Simulation summary

r²SCAN predicts that hexagonal MoW4NbC6 (space group #187) has a density of states within about 0.4 eV of the Fermi level of 0.263 states/eV per atom. HSE06 predicts that Hf substituting for Zr in Zr2Pd9Cu (space group P4/mmm) (1 in 4) has a density of states within about 0.4 eV of the Fermi level of 0.379 states/eV per atom. PBEsol predicts that the neutral Ca(Pt) defect (site 1 of 2) in hexagonal Pt2Ca (space group #194) (36-atom cell) has a density of states within about 0.4 eV of the Fermi level of 0.537 states/eV per atom. EV93 gives the neutral Sn(Ca) defect in tetragonal SnGa4Zn3Ca2 (space group #115) (30-atom cell) a density of states within about 0.4 eV of the Fermi level of 0.260 states/eV per atom. r²SCAN gives orthorhombic RhIr2Cr (space group #38) a density of states within about 0.4 eV of the Fermi level of 0.899 states/eV per atom, a spin polarisation near the Fermi level of 30.03 % and a largest spin moment on one atom of 2.381 μB. r2SCAN+D3(BJ)+SOC predicts that the La(Ba) defect (6-fold site) in tetragonal RhBa4O6 (space group #139) (1 in 12) has a density of states within about 0.4 eV of the Fermi level of 0.288 states/eV per atom. HSE06 gives the Ru(Ni) defect (next to 3 Ge, 3 Ni, 1 Pt and 3 Si) in monoclinic Ni5Pt3Ge3Si5 (space group #8) (1 in 10) a density of states within about 0.4 eV of the Fermi level of 0.217 states/eV per atom. r2SCAN+rVV10 predicts that Ca2Ni3CuGa4 (space group P-4m2) has a density of states within about 0.4 eV of the Fermi level of 0.535 states/eV per atom. r²SCAN gives the S(B) defect (site 2 of 3) in tetragonal YB4 (space group #127) (6.25% S) a density of states within about 0.4 eV of the Fermi level of 0.155 states/eV per atom. r²SCAN gives the neutral V(Co) defect in tetragonal CoIr2Ru (space group #119) (32-atom cell) a density of states within about 0.4 eV of the Fermi level of 1.187 states/eV per atom. HSE06 gives the Cl(O) defect in uraninite (UO2) (1 in 16) (remark: doubtful: the cells may be in different spin or electronic states, so their differences needn't come from the stated change) a density of states within about 0.4 eV of the Fermi level of 0.148 states/eV per atom and a spin polarisation near the Fermi level of 93.69 %. PBEsol gives Ta4W3 (space group I4/mmm) a density of states within about 0.4 eV of the Fermi level of 0.816 states/eV per atom.